Computed values

compound & space group & functional & shortest V–O distance [Å] & shortest V–F distance [Å] & shortest K–F distance [Å] \\
\hline
KVOF4 & P21/c, #14 & DFT (r2SCAN) & 1.57 & 1.80 & 2.69 \\